1. Au(001) on ZrO2(210) (polar orthorhombic hafnia structure): r²SCAN+rVV10 with HSE06 band edges Schottky barrier height for electrons 2.63 eV; vs expt.: Au on ZrO2: Schottky barrier for electrons = 3.5 eV (ALD film on (100) Si, internal photoemission)
2. Mg-terminated cubic perovskite-type KMgF3 (001) with a Ga (010) overlayer: r²SCAN+rVV10 with HSE06 band edges Schottky barrier height for electrons 5.08 eV
3. R-3m PdCoO2 (01-12) deposited on Pm-3m RbHgF3 (110): r²SCAN+rVV10 with HSE06 band edges (remark: this method failed a lab check: a barrier's change between two metals on one substrate) Schottky barrier height for electrons 1.20 eV, Schottky barrier height for holes 1.02 eV
4. YIn/diamond (110) Schottky junction: r²SCAN with HSE06 band edges (remark: this method failed its lab check) Schottky barrier height for electrons 4.20 eV, Schottky barrier height for holes 1.09 eV
5. Pm-3n V3Sn (100) deposited on R-3c Ga2O3 (10-11): r²SCAN+rVV10 with HSE06 band edges (remark: this method failed a lab check: a barrier's change between two metals on one substrate) Schottky barrier height for electrons 0.24 eV, Schottky barrier height for holes 4.40 eV
6. Cd on CdSe(0001): r²SCAN with HSE06 band edges (remark: this method failed a lab check: a barrier's change between two contacts on one III–V crystal; this method failed a lab check: a barrier's change between two nitrides or other such compounds on Si or Ge) Schottky barrier height for electrons -0.09 eV, Schottky barrier height for holes 1.50 eV
7. P6_3/mmc PdTe (0001) deposited on P-1 CaGe2O5 (10-1): r²SCAN+rVV10 with HSE06 band edges (remark: this method failed a lab check: a barrier's change between two metals on one substrate) Schottky barrier height for electrons 2.25 eV, Schottky barrier height for holes 2.42 eV
8. InSe monolayer/Pt (100) interface: r²SCAN+rVV10 with HSE06 band edges (remark: this method failed a lab check: a barrier's change between two contacts, against spectra) Schottky barrier height for electrons 0.631 eV, Schottky barrier height for holes 1.781 eV